When a missing Ga atom in zinc-blende AsGa (charge 0, spin 3/2, about C3v symmetry, nucleus: As with 4 Ga at 2.45 to 2.47 Å, 4.02 Å from the atom with the most spin, mean of 3 alike) is calculated with PBEsol on HSE06 geometries (remark: not a gapped ground state in this method; the isotropic part lacks core polarization; in a test radical the isotropic part was over 25% off the all-electron value), the A_iso(⁷⁵As) is 11.6 MHz and the axial hyperfine interaction parameter b for ⁷⁵As (where A∥ = a + 2b) is 5.21 MHz.